Mg on AlP(001) by r²SCAN => interfacial energy σ 0.168 J/m^2
film of Hf<sub>2</sub>Si on SiGe(100) by r²SCAN => interfacial energy σ 1.13 J/m^2